r2SCAN meta-GGA predicts that a (1 0 0) slab of AcIr2Zn4 in P42/mnm (remark: on (100), nearest to Ac and Ir) has a barrier to splitting gaseous H2 in r2SCAN of 0.16 eV, a barrier to splitting adsorbed H2 in r2SCAN of 0.26 eV and a transition-state energy for splitting H2 in r2SCAN of 0.16 eV. the study of a defect (r2SCAN, against HSE06's band edges) gives interstitial Cu in Zn2SiO4 in Pbca a defect's formation energy in mid-gap, under the growth that favours it of 1.10 eV and an interstitial's formation energy in mid-gap, from its element of 1.10 eV. r2SCAN+D4 gives GaGeSe in R-3m a volume of 24 Å³ per atom. r2SCAN+rVV10 predicts that BaCdSe2 in Pnma has a density of 5.71 g/cm³, an energy above competing phases of 23 meV/atom and a cohesive energy of 3.79 eV/atom. r2SCANh predicts that Y2FeCrO6 in P21/c has a calculated least direct gap of 2.95 eV, a calculated band gap with spin-orbit coupling of 2.90 eV, a density of 5.75 g/cm³ and an energy above competing phases of 3 meV/atom. r2SCAN meta-GGA gives Ga3BN4 in Cm a net magnetic moment of 0.0 μB per atom. r2SCAN+rVV10 gives the (100) surface of RhTe2 in Pa-3 a surface energy of 0.7 J/m². r2SCAN meta-GGA gives PbTi2SnO6 in Amm2 a density of 6.40 g/cm³ and a cohesive energy of 5.76 eV/atom.